Relaxed structures from a DFT study of SiH3SiH2SiH2 adsorbed on Si-terminated tetragonal WSi2(112) precovered with 4.8 CH3 per nm²

They can include metastable forms and reference structures, such as a clean host or a free molecule. Learned potentials proposed many of the starting structures, and made any amorphous part.

A slab (C6H25Si63W24), relaxed in rev-vdW-DF2 with the first 48 atoms held:
118
Lattice="12.8777 0 0 -3.2607 9.6582 0 0 0 27.5" pbc="T T F"
Si 3.079 3.092 6
Si 9.518 3.092 6
Si -0.154 6.311 6
Si 6.285 6.311 6
Si 3.051 9.531 6
Si 9.49 9.531 6
Si 5.51 2.3 6.67
Si 11.949 2.3 6.67
Si 2.276 5.519 6.67
Si 8.715 5.519 6.67
Si -0.957 8.739 6.67
Si 5.482 8.739 6.67
W 1.479 1.485 7.322
W 7.918 1.485 7.322
W 4.685 4.705 7.322
W 11.124 4.705 7.322
W 1.451 7.924 7.322
W 7.89 7.924 7.322
Si 3.887 0.671 7.973
Si 10.326 0.671 7.973
Si 0.654 3.89 7.973
Si 7.093 3.89 7.973
Si 3.86 7.109 7.973
Si 10.299 7.109 7.973
Si 3.085 3.098 8.643
Si 9.524 3.098 8.643
Si -0.148 6.317 8.643
Si 6.29 6.317 8.643
Si 3.057 9.537 8.643
Si 9.496 9.537 8.643
W 5.493 2.283 9.294
W 11.932 2.283 9.294
W 2.26 5.503 9.294
W 8.699 5.503 9.294
W -0.973 8.722 9.294
W 5.465 8.722 9.294
Si 1.462 1.468 9.946
Si 7.901 1.468 9.946
Si 4.668 4.688 9.946
Si 11.107 4.688 9.946
Si 1.435 7.907 9.946
Si 7.874 7.907 9.946
Si 3.893 0.676 10.616
Si 10.332 0.676 10.616
Si 0.66 3.896 10.616
Si 7.099 3.896 10.616
Si 3.866 7.115 10.616
Si 10.304 7.115 10.616
W 9.524 3.101 11.249
W 6.279 6.307 11.231
W 3.059 9.539 11.247
W 9.509 9.552 11.244
W 3.088 3.104 11.268
W -0.146 6.32 11.252
Si 5.502 2.315 11.897
Si 11.948 2.301 11.883
Si 2.287 5.515 11.899
Si 8.683 5.547 11.889
Si -0.959 8.74 11.883
Si 5.507 8.709 11.886
Si 1.454 1.467 12.801
Si 7.893 1.459 12.771
Si 4.72 4.739 12.779
Si 11.087 4.679 12.779
Si 1.426 7.899 12.777
Si 7.753 7.784 13.036
W 3.907 0.685 13.137
W 10.344 0.684 13.131
W 0.663 3.916 13.139
W 7.131 3.912 13.143
W 3.885 7.149 13.147
W 10.314 7.13 13.134
Si 3.009 9.5 13.839
Si 9.431 9.482 13.825
Si 9.49 3.042 13.851
Si 3.054 3.071 13.863
Si -0.207 6.285 13.856
Si 6.139 6.156 14.324
Si 5.645 2.257 14.518
Si 11.947 2.385 14.511
Si 8.811 5.506 14.492
Si 2.219 5.654 14.498
Si -0.939 8.811 14.511
Si 5.486 8.816 14.49
C 5.847 5.868 16.208
C 5.664 2.104 16.416
C 11.922 2.33 16.411
C 9.074 5.49 16.381
H 4.777 5.993 16.437
C -0.973 8.825 16.411
C 5.454 9.086 16.377
H 8.5 0.496 16.546
H 6.16 4.854 16.485
H 10.149 5.322 16.558
H 5.121 1.206 16.747
H 2.012 0.178 16.754
H 11.117 1.685 16.793
H 0.012 1.948 16.774
H 6.708 2.044 16.763
H -1.087 3.349 16.811
Si 1.79 5.707 16.834
H 8.815 6.471 16.809
H 6.409 6.578 16.831
H -1.687 8.095 16.819
H 0.033 8.601 16.801
H 6.446 8.876 16.807
H 5.202 2.983 16.884
H 8.496 4.708 16.895
H 4.695 8.479 16.892
H 0.3 5.807 17.019
H 2.421 2.603 17.197
H 2.381 6.929 17.485
Si 2.479 3.826 18.064
H 3.898 3.991 18.512
H -0.321 3.419 19.52
Si 1.107 3.534 19.944
H 1.474 2.31 20.718
H 1.238 4.721 20.841

A slab (C6H25Si63W24), relaxed in rev-vdW-DF2 with the first 48 atoms held:
118
Lattice="12.8777 0 0 -3.2607 9.6582 0 0 0 27.5" pbc="T T F"
Si 3.079 3.092 6
Si 9.518 3.092 6
Si -0.154 6.311 6
Si 6.285 6.311 6
Si 3.051 9.531 6
Si 9.49 9.531 6
Si 5.51 2.3 6.67
Si 11.949 2.3 6.67
Si 2.276 5.519 6.67
Si 8.715 5.519 6.67
Si -0.957 8.739 6.67
Si 5.482 8.739 6.67
W 1.479 1.485 7.322
W 7.918 1.485 7.322
W 4.685 4.705 7.322
W 11.124 4.705 7.322
W 1.451 7.924 7.322
W 7.89 7.924 7.322
Si 3.887 0.671 7.973
Si 10.326 0.671 7.973
Si 0.654 3.89 7.973
Si 7.093 3.89 7.973
Si 3.86 7.109 7.973
Si 10.299 7.109 7.973
Si 3.085 3.098 8.643
Si 9.524 3.098 8.643
Si -0.148 6.317 8.643
Si 6.29 6.317 8.643
Si 3.057 9.537 8.643
Si 9.496 9.537 8.643
W 5.493 2.283 9.294
W 11.932 2.283 9.294
W 2.26 5.503 9.294
W 8.699 5.503 9.294
W -0.973 8.722 9.294
W 5.465 8.722 9.294
Si 1.462 1.468 9.946
Si 7.901 1.468 9.946
Si 4.668 4.688 9.946
Si 11.107 4.688 9.946
Si 1.435 7.907 9.946
Si 7.874 7.907 9.946
Si 3.893 0.676 10.616
Si 10.332 0.676 10.616
Si 0.66 3.896 10.616
Si 7.099 3.896 10.616
Si 3.866 7.115 10.616
Si 10.304 7.115 10.616
W 6.293 6.326 11.245
W 3.088 3.09 11.258
W 9.527 3.077 11.269
W -0.147 6.319 11.251
W 3.064 9.541 11.263
W 9.478 9.542 11.265
Si 5.514 2.298 11.888
Si 11.916 2.307 11.931
Si 2.277 5.517 11.877
Si 8.735 5.512 11.879
Si -0.95 8.734 11.885
Si 5.481 8.754 11.918
Si 1.482 1.454 12.713
Si 7.895 1.467 12.799
Si 4.647 4.665 12.78
Si 1.432 7.896 12.782
Si 7.864 7.903 12.756
Si 11.115 4.665 12.854
W 3.908 0.685 13.144
W 0.704 3.917 13.122
W 7.103 3.922 13.138
W 3.872 7.115 13.115
W 10.329 7.133 13.126
W 10.343 0.703 13.325
Si 6.234 6.253 13.815
Si 3.066 3.043 13.869
Si 9.445 3.148 13.876
Si -0.168 6.251 13.856
Si 9.502 9.422 13.859
Si 3.03 9.496 13.873
Si -0.295 2.063 14.549
Si 5.561 2.335 14.508
Si 2.388 5.504 14.503
Si 8.651 5.75 14.504
Si -0.769 8.665 14.521
Si 5.532 8.583 14.571
Si 9.968 1.241 15.873
H 8.509 1.139 16.248
H 1.392 1.886 16.264
C 8.502 6.194 16.348
C 0.293 1.964 16.363
C 5.523 2.376 16.409
C 2.345 5.495 16.405
H 4.82 7.111 16.406
H 8.271 7.273 16.353
C 5.263 8.117 16.417
C -0.77 8.571 16.421
H 5.239 3.387 16.742
H 10.662 0.251 16.782
H 4.805 1.647 16.813
H 6.528 2.159 16.802
H 11.097 4.311 16.812
H 1.563 4.823 16.788
H 3.321 5.168 16.801
H 2.158 6.515 16.776
H -1.456 7.794 16.789
H 0.253 8.332 16.755
H -0.078 1.105 16.938
H 0.083 2.895 16.907
H 7.711 5.647 16.88
H 9.459 6.051 16.868
H 4.559 8.804 16.907
H -1.05 9.538 16.864
H 6.19 8.098 17.006
Si 10.198 3.179 17.224
H 8.818 3.732 17.389
H 12.134 1.798 19.412
Si 10.768 2.403 19.369
H 9.782 1.348 19.76
H 10.709 3.494 20.392

A slab (C6H25Si63W24), relaxed in rev-vdW-DF2 with the first 48 atoms held:
118
Lattice="12.8777 0 0 -3.2607 9.6582 0 0 0 27.5" pbc="T T F"
Si 3.079 3.092 6
Si 9.518 3.092 6
Si -0.154 6.311 6
Si 6.285 6.311 6
Si 3.051 9.531 6
Si 9.49 9.531 6
Si 5.51 2.3 6.67
Si 11.949 2.3 6.67
Si 2.276 5.519 6.67
Si 8.715 5.519 6.67
Si -0.957 8.739 6.67
Si 5.482 8.739 6.67
W 1.479 1.485 7.322
W 7.918 1.485 7.322
W 4.685 4.705 7.322
W 11.124 4.705 7.322
W 1.451 7.924 7.322
W 7.89 7.924 7.322
Si 3.887 0.671 7.973
Si 10.326 0.671 7.973
Si 0.654 3.89 7.973
Si 7.093 3.89 7.973
Si 3.86 7.109 7.973
Si 10.299 7.109 7.973
Si 3.085 3.098 8.643
Si 9.524 3.098 8.643
Si -0.148 6.317 8.643
Si 6.29 6.317 8.643
Si 3.057 9.537 8.643
Si 9.496 9.537 8.643
W 5.493 2.283 9.294
W 11.932 2.283 9.294
W 2.26 5.503 9.294
W 8.699 5.503 9.294
W -0.973 8.722 9.294
W 5.465 8.722 9.294
Si 1.462 1.468 9.946
Si 7.901 1.468 9.946
Si 4.668 4.688 9.946
Si 11.107 4.688 9.946
Si 1.435 7.907 9.946
Si 7.874 7.907 9.946
Si 3.893 0.676 10.616
Si 10.332 0.676 10.616
Si 0.66 3.896 10.616
Si 7.099 3.896 10.616
Si 3.866 7.115 10.616
Si 10.304 7.115 10.616
W 3.088 3.1 11.248
W -0.158 6.306 11.23
W 9.496 9.541 11.246
W 3.07 9.554 11.245
W 9.525 3.104 11.269
W 6.293 6.318 11.253
Si 5.51 2.301 11.895
Si 11.941 2.314 11.899
Si 2.242 5.545 11.888
Si 8.727 5.512 11.895
Si -0.931 8.71 11.886
Si 5.479 8.742 11.883
Si 1.452 1.458 12.778
Si 7.9 1.473 12.792
Si 4.65 4.684 12.763
Si 11.153 4.738 12.772
Si 7.862 7.895 12.782
Si 1.314 7.784 13.04
W 3.902 0.679 13.132
W 10.345 0.683 13.139
W 0.692 3.909 13.143
W 3.873 7.13 13.131
W 10.322 7.149 13.133
W 7.106 3.921 13.157
Si 3.053 3.04 13.848
Si 2.995 9.485 13.824
Si 9.445 9.502 13.838
Si 9.497 3.079 13.867
Si 6.223 6.289 13.85
Si -0.309 6.147 14.319
Si 12.054 2.282 14.525
Si 5.497 2.383 14.517
Si 2.369 5.512 14.491
Si 8.639 5.726 14.507
Si -0.965 8.807 14.494
Si 5.512 8.791 14.511
H -1.589 5.102 16.125
C -0.671 5.709 16.158
C 12.078 2.117 16.425
C 2.659 5.521 16.378
C 8.53 5.953 16.394
C 5.474 8.738 16.41
C -1.05 9.055 16.382
H 3.75 5.496 16.537
H 2.061 0.472 16.566
H 0.122 5.097 16.601
H 8.555 7.038 16.592
H 8.431 0.066 16.793
H 11.505 1.237 16.751
H 0.246 2.014 16.761
Si 5.094 2.036 16.84
H 7.6 5.539 16.805
H 2.275 6.455 16.818
H -0.858 6.575 16.804
H 4.773 7.977 16.784
H -1.877 8.494 16.842
H 6.483 8.522 16.797
H 8.964 2.768 16.85
H 11.658 3.013 16.904
H 2.205 4.663 16.894
H 9.389 5.504 16.911
H -0.1 8.771 16.859
H 3.623 2.221 17.088
H 5.405 0.6 17.165
H 6.004 4.799 18.141
Si 8.54 2.84 18.285
Si 6.252 3.345 18.405
H 8.773 1.497 18.9
H 9.407 3.837 18.984
H 5.758 3.055 19.79

A slab (C6H25Si63W24), relaxed in rev-vdW-DF2 with the first 48 atoms held:
118
Lattice="12.8777 0 0 -3.2607 9.6582 0 0 0 27.5" pbc="T T F"
Si 3.079 3.092 6
Si 9.518 3.092 6
Si -0.154 6.311 6
Si 6.285 6.311 6
Si 3.051 9.531 6
Si 9.49 9.531 6
Si 5.51 2.3 6.67
Si 11.949 2.3 6.67
Si 2.276 5.519 6.67
Si 8.715 5.519 6.67
Si -0.957 8.739 6.67
Si 5.482 8.739 6.67
W 1.479 1.485 7.322
W 7.918 1.485 7.322
W 4.685 4.705 7.322
W 11.124 4.705 7.322
W 1.451 7.924 7.322
W 7.89 7.924 7.322
Si 3.887 0.671 7.973
Si 10.326 0.671 7.973
Si 0.654 3.89 7.973
Si 7.093 3.89 7.973
Si 3.86 7.109 7.973
Si 10.299 7.109 7.973
Si 3.085 3.098 8.643
Si 9.524 3.098 8.643
Si -0.148 6.317 8.643
Si 6.29 6.317 8.643
Si 3.057 9.537 8.643
Si 9.496 9.537 8.643
W 5.493 2.283 9.294
W 11.932 2.283 9.294
W 2.26 5.503 9.294
W 8.699 5.503 9.294
W -0.973 8.722 9.294
W 5.465 8.722 9.294
Si 1.462 1.468 9.946
Si 7.901 1.468 9.946
Si 4.668 4.688 9.946
Si 11.107 4.688 9.946
Si 1.435 7.907 9.946
Si 7.874 7.907 9.946
Si 3.893 0.676 10.616
Si 10.332 0.676 10.616
Si 0.66 3.896 10.616
Si 7.099 3.896 10.616
Si 3.866 7.115 10.616
Si 10.304 7.115 10.616
W 3.073 3.092 11.218
W -0.146 6.311 11.249
W 9.53 3.079 11.263
W 6.29 6.323 11.265
W 3.064 9.538 11.255
W 9.48 9.546 11.291
Si 5.48 2.301 11.902
Si 11.928 2.31 11.884
Si 2.276 5.494 11.894
Si 8.713 5.534 11.89
Si -0.952 8.738 11.898
Si 5.488 8.735 11.903
Si 1.562 1.522 12.653
Si 7.867 1.468 12.803
Si 4.64 4.662 12.767
Si 11.113 4.676 12.781
Si 1.429 7.878 12.786
Si 7.874 7.903 12.829
W 3.916 0.692 13.143
W 7.092 3.917 13.127
W 3.876 7.107 13.116
W 10.331 7.124 13.143
W 0.701 3.926 13.155
W 10.333 0.699 13.298
Si 9.448 3.101 13.838
Si -0.169 6.238 13.852
Si 6.249 6.266 13.864
Si 2.984 9.495 13.853
Si 9.559 9.452 13.892
Si -0.534 2.124 14.361
Si 5.402 2.48 14.49
Si 2.85 2.829 14.456
Si 2.496 5.397 14.491
Si 8.831 5.505 14.516
Si -0.654 8.593 14.537
Si 5.335 8.791 14.531
Si 10.52 1.025 15.799
H 11.832 2.11 15.957
H 1.6 1.556 16.176
C 2.348 2.364 16.25
C 5.779 2.367 16.363
C 8.789 5.464 16.418
C 2.376 5.716 16.373
C -0.537 8.428 16.432
C 5.088 8.563 16.419
H 6.87 2.257 16.473
H 2.271 6.802 16.516
H 4.123 8.051 16.541
H 9.574 1.918 16.574
H 0.531 8.303 16.68
H 5.283 1.515 16.849
H 3.192 1.985 16.841
H 1.881 3.195 16.792
H 8.11 4.684 16.792
H 1.514 5.218 16.838
H 9.806 5.266 16.794
H 8.467 6.442 16.806
H -1.094 7.554 16.802
H 5.479 3.299 16.87
H 3.3 5.396 16.881
H 5.869 7.925 16.854
H -0.894 9.328 16.949
H 9.663 8.906 16.97
H 5.043 9.505 16.991
Si 8.406 9.503 17.513
H 7.624 8.388 18.137
H -0.066 2.633 18.536
Si 12.166 1.439 19.162
H 10.898 1.884 19.816
H 0.204 0.902 20.214

A slab (C6H25Si63W24), relaxed in rev-vdW-DF2 with the first 48 atoms held:
118
Lattice="12.8777 0 0 -3.2607 9.6582 0 0 0 27.5" pbc="T T F"
Si 3.079 3.092 6
Si 9.518 3.092 6
Si -0.154 6.311 6
Si 6.285 6.311 6
Si 3.051 9.531 6
Si 9.49 9.531 6
Si 5.51 2.3 6.67
Si 11.949 2.3 6.67
Si 2.276 5.519 6.67
Si 8.715 5.519 6.67
Si -0.957 8.739 6.67
Si 5.482 8.739 6.67
W 1.479 1.485 7.322
W 7.918 1.485 7.322
W 4.685 4.705 7.322
W 11.124 4.705 7.322
W 1.451 7.924 7.322
W 7.89 7.924 7.322
Si 3.887 0.671 7.973
Si 10.326 0.671 7.973
Si 0.654 3.89 7.973
Si 7.093 3.89 7.973
Si 3.86 7.109 7.973
Si 10.299 7.109 7.973
Si 3.085 3.098 8.643
Si 9.524 3.098 8.643
Si -0.148 6.317 8.643
Si 6.29 6.317 8.643
Si 3.057 9.537 8.643
Si 9.496 9.537 8.643
W 5.493 2.283 9.294
W 11.932 2.283 9.294
W 2.26 5.503 9.294
W 8.699 5.503 9.294
W -0.973 8.722 9.294
W 5.465 8.722 9.294
Si 1.462 1.468 9.946
Si 7.901 1.468 9.946
Si 4.668 4.688 9.946
Si 11.107 4.688 9.946
Si 1.435 7.907 9.946
Si 7.874 7.907 9.946
Si 3.893 0.676 10.616
Si 10.332 0.676 10.616
Si 0.66 3.896 10.616
Si 7.099 3.896 10.616
Si 3.866 7.115 10.616
Si 10.304 7.115 10.616
W 9.512 3.087 11.231
W -0.136 6.332 11.238
W 9.496 9.541 11.248
W 3.089 3.101 11.263
W 6.292 6.32 11.252
W 3.06 9.542 11.261
Si 5.521 2.295 11.903
Si 11.916 2.328 11.889
Si 2.275 5.519 11.883
Si 8.739 5.489 11.885
Si -0.958 8.742 11.88
Si 5.475 8.754 11.899
Si 1.446 1.462 12.787
Si 7.949 1.518 12.785
Si 4.665 4.688 12.777
Si 1.424 7.903 12.79
Si 7.866 7.9 12.773
Si 10.985 4.562 13.036
W 3.897 0.689 13.138
W 10.362 0.693 13.145
W 0.669 3.912 13.135
W 3.876 7.127 13.135
W 10.318 7.124 13.123
W 7.118 3.93 13.151
Si -0.218 6.263 13.814
Si 9.467 9.478 13.849
Si 3.034 3.069 13.874
Si 6.241 6.29 13.851
Si 3.023 9.51 13.852
Si 9.379 2.941 14.317
Si 12.055 2.276 14.493
Si 5.471 2.414 14.507
Si 2.255 5.63 14.505
Si 8.728 5.596 14.481
Si 5.578 8.728 14.526
Si -0.931 8.787 14.51
C 9.104 2.678 16.204
C -0.56 2.261 16.382
H 8.043 2.844 16.445
C 2.172 5.685 16.401
C 8.778 5.897 16.362
C 5.499 8.618 16.427
C -0.968 8.711 16.41
H 9.379 1.655 16.491
H 8.535 6.96 16.526
H 0.515 2.089 16.557
H 9.8 5.723 16.737
H 1.842 6.691 16.709
H 5.001 7.689 16.741
H 1.978 0.027 16.815
H -0.814 3.244 16.809
H 9.7 3.372 16.813
H 1.477 4.937 16.809
H 3.173 5.519 16.825
H -1.657 7.932 16.767
H 0.045 8.505 16.791
H 4.934 9.47 16.835
H 11.737 1.482 16.896
Si 5.233 2.154 16.855
H 8.072 5.276 16.927
H 6.516 8.642 16.852
H 3.876 1.591 17.16
H 5.717 5.296 17.154
H 6.232 1.154 17.368
Si 5.467 4.151 18.091
H 4.181 4.45 18.799
H 8.464 3.642 19.128
Si 7.154 4.044 19.72
H 7.327 5.361 20.406
H 6.766 3.023 20.74

A slab (C6H18Si60W24), relaxed in rev-vdW-DF2 with the first 48 atoms held:
108
Lattice="12.8777 0 0 -3.2607 9.6582 0 0 0 27.5" pbc="T T F"
Si 3.079 3.092 6
Si 9.518 3.092 6
Si -0.154 6.311 6
Si 6.285 6.311 6
Si 3.051 9.531 6
Si 9.49 9.531 6
Si 5.51 2.3 6.67
Si 11.949 2.3 6.67
Si 2.276 5.519 6.67
Si 8.715 5.519 6.67
Si -0.957 8.739 6.67
Si 5.482 8.739 6.67
W 1.479 1.485 7.322
W 7.918 1.485 7.322
W 4.685 4.705 7.322
W 11.124 4.705 7.322
W 1.451 7.924 7.322
W 7.89 7.924 7.322
Si 3.887 0.671 7.973
Si 10.326 0.671 7.973
Si 0.654 3.89 7.973
Si 7.093 3.89 7.973
Si 3.86 7.109 7.973
Si 10.299 7.109 7.973
Si 3.085 3.098 8.643
Si 9.524 3.098 8.643
Si -0.148 6.317 8.643
Si 6.29 6.317 8.643
Si 3.057 9.537 8.643
Si 9.496 9.537 8.643
W 5.493 2.283 9.294
W 11.932 2.283 9.294
W 2.26 5.503 9.294
W 8.699 5.503 9.294
W -0.973 8.722 9.294
W 5.465 8.722 9.294
Si 1.462 1.468 9.946
Si 7.901 1.468 9.946
Si 4.668 4.688 9.946
Si 11.107 4.688 9.946
Si 1.435 7.907 9.946
Si 7.874 7.907 9.946
Si 3.893 0.676 10.616
Si 10.332 0.676 10.616
Si 0.66 3.896 10.616
Si 7.099 3.896 10.616
Si 3.866 7.115 10.616
Si 10.304 7.115 10.616
W 3.086 3.1 11.259
W 9.524 3.1 11.259
W -0.148 6.319 11.259
W 6.291 6.319 11.259
W 3.058 9.539 11.259
W 9.497 9.539 11.259
Si 5.509 2.301 11.888
Si 11.948 2.301 11.888
Si 2.276 5.521 11.888
Si 8.714 5.521 11.888
Si -0.957 8.74 11.888
Si 5.481 8.74 11.888
Si 1.454 1.463 12.793
Si 7.892 1.463 12.794
Si 4.659 4.682 12.794
Si 11.098 4.682 12.794
Si 1.426 7.902 12.794
Si 7.865 7.901 12.794
W 3.906 0.691 13.139
W 10.345 0.691 13.139
W 0.673 3.91 13.139
W 7.111 3.91 13.139
W 3.878 7.13 13.139
W 10.317 7.13 13.139
Si 3.043 3.061 13.871
Si 9.483 3.06 13.871
Si -0.19 6.28 13.871
Si 6.25 6.28 13.871
Si 3.016 9.499 13.871
Si 9.455 9.499 13.871
Si 5.545 2.356 14.509
Si 11.989 2.351 14.509
Si 2.311 5.576 14.509
Si 8.754 5.571 14.509
Si -0.92 8.793 14.509
Si 5.52 8.792 14.509
C 5.534 2.349 16.412
C 11.978 2.343 16.412
C 2.301 5.568 16.412
C 8.743 5.563 16.412
C -0.93 8.785 16.412
C 5.509 8.786 16.412
H 2.09 0.138 16.779
H 8.513 0.135 16.777
H 4.801 1.637 16.816
H 11.264 1.611 16.816
H 0.111 2.104 16.78
H 6.538 2.084 16.781
H 11.714 3.348 16.779
H 5.297 3.361 16.778
H 8.02 4.839 16.815
H 1.562 4.861 16.816
H 3.303 5.295 16.78
H 9.751 5.312 16.781
H 2.071 6.582 16.779
H 8.49 6.571 16.78
H -1.661 8.069 16.816
H 4.788 8.061 16.817
H 0.075 8.523 16.78
H 6.517 8.539 16.782
